Calculated properties

crystal, symmetry, system, functional, calculated widest gap near the Fermi level [eV], calculated gap between filled and empty levels [eV]
Mg2ZnSSe2, Cmc21, "Te substituting for Se, 1 in 16", B1WC, 3.354, 3.354